Simulation summary

N12 gives a neutral zirconium vacancy (14-fold site) in hexagonal InZr2 (P63/mmc) (cell size N_atoms = 36) a DOS near EF (about ±0.4 eV) of 1.026 states/eV per atom.

vdW-DF3-opt2 predicts that a neutral aluminum vacancy in tetragonal AlTi2 (I4/mmm) (cell size N_atoms = 27) has a DOS near EF (about ±0.4 eV) of 0.914 states/eV per atom.

r2SCAN-L gives a neutral Al-on-Ir antisite in Hf2IrAl3 (P63/mmc) (36-atom cell) a DOS near EF (about ±0.4 eV) of 0.728 states/eV per atom.

PBEsol predicts that a neutral Cr-on-Cu antisite in CuCr2O4 (Fd-3m) (28-atom cell) has a DOS near EF (about ±0.4 eV) of 0.486 states/eV per atom, a spin polarisation of the electronic states near the Fermi level of 96.36 %, a total spin magnetic moment of the cell of 25 μ_B and a maximum site-projected spin moment of 2.556 μ_B.

rev-vdW-DF2 predicts that neutral interstitial niobium in trigonal NbHf3S8 (P-3m1) (cell size N_atoms = 36) (remark: doubtful: the cells may differ in a second way, such as a distortion that only some of them made, so their differences needn't come from the stated change) has a DOS near EF (about ±0.4 eV) of 0.183 states/eV per atom.

optB86b-vdW predicts that RuPtO4 (P21/c) has a DOS near EF (about ±0.4 eV) of 0.488 states/eV per atom.

HSE06 gives chlorine on the boron site (site 1 of 2) in hexagonal AlTa3B8 (P6/mmm) (4.17% Cl substitution) a DOS near EF (about ±0.4 eV) of 0.156 states/eV per atom.

r2SCAN gives trigonal Al2Co8WTi (P3m1) a DOS near EF (about ±0.4 eV) of 0.957 states/eV per atom, a spin polarisation of the electronic states near the Fermi level of -37.68 % and a maximum site-projected spin moment of 1.810 μ_B.

PBEsol predicts that orthorhombic Hf6YLa7 (Amm2) has a DOS near EF (about ±0.4 eV) of 1.338 states/eV per atom and a ΔH_mix relative to Y4Hf3 (I4/mmm) and La4Hf3 (I4/mmm) of 0.132 meV/atom.

PBEsol gives orthorhombic Cr3V2ZrNb6 (Cmmm) a DOS near EF (about ±0.4 eV) of 1.336 states/eV per atom, a modulus of rigidity (Hill average) of 15.28 GPa, an E_VRH of 44.59 GPa, a highest Γ-point phonon frequency of the simulation cell of 263.4 cm^-1, a ΔH_mix relative to Nb2VCr (P4/mmm) and Nb2ZrCr (P4/mmm) of 38.69 meV/atom and a Poisson's ratio νH in the Hill approximation of 0.459.

PBEsol predicts that neutral interstitial barium in cubic NbTiBa2O6 (Fm-3m) (cell size N_atoms = 30) has a DOS near EF (about ±0.4 eV) of 0.235 states/eV per atom.

r2SCAN+SOC predicts that yttrium on the lanthanum site in rhombohedral Ni3RuLa2 (R-3m) (1/8 substitution) has a DOS near EF (about ±0.4 eV) of 0.784 states/eV per atom.

GFN1-xTB (tight binding) predicts that antimony on the silicon site (site 3 of 10) in monoclinic Si5C (Cm) (1/30 substitution) has a DOS near EF (about ±0.4 eV) of 0.230 states/eV per atom.

MGGAC gives monoclinic MoTa2Zr2C5 (C2/m) a DOS near EF (about ±0.4 eV) of 0.267 states/eV per atom.

optB88-vdW gives monoclinic VZr2Hf2Se10 (C2/m) a DOS near EF (about ±0.4 eV) of 0.327 states/eV per atom, a spin polarisation of the electronic states near the Fermi level of 64.37 % and a maximum site-projected spin moment of 1.449 μ_B.

r2SCAN+SOC gives Hf2ZrC2N (P-3m1) a DOS near EF (about ±0.4 eV) of 0.151 states/eV per atom.